## tetragonal ZnCuMg4 in I422, no. 97
r2SCAN meta-GGA results
density of electronic states at εF: 0.30 per eV per atom

## tetragonal IrZrCa in P4/nmm, no. 129
r2SCAN meta-GGA results
density of electronic states at εF: 1.20 per eV per atom

## Sc3Ni6Ga2 in Im-3m
r2SCAN meta-GGA results
density of electronic states at εF: 0.57 per eV per atom

## orthorhombic Pd12Ni5Fe in Cmmm, no. 65
r2SCAN meta-GGA results
density of electronic states at εF: 0.72 per eV per atom

## UBN in Cmcm
r2SCAN meta-GGA results
density of electronic states at εF: 0.28 per eV per atom

## cubic AlIrY4 in F-43m, no. 216
r2SCAN meta-GGA results
density of electronic states at εF: 0.64 per eV per atom

## monoclinic TaS3 in C2/m, no. 12
r2SCAN+rVV10 results
density of electronic states at εF: 0.10 per eV per atom

## Y2Zn7Al in P-4m2
r2SCAN meta-GGA results
density of electronic states at εF: 0.43 per eV per atom